Computed values

reaction Rh(cod)* + O* → Rh* + cyclo[CH(O)CH2CH2CHCHCH2CH2CH]* on Rh(111), cod: 1,5-cyclooctadiene
functional: harmonic transition-state theory on rev-vdW-DF2
remark: this method missed its lab check on barriers; a much lower path may exist; only an estimate, as no saddle converged
200 °C forward rate constant per site at unit coverages, log10(k/s⁻¹): -14.4
300 °C forward rate constant per site at unit coverages, log10(k/s⁻¹): -9.9
400 °C forward rate constant per site at unit coverages, log10(k/s⁻¹): -6.7
log₁₀(k_−1/s⁻¹), reverse step, per site with θ = 1 for each reacting adsorbate, T = 300 °C: 4.4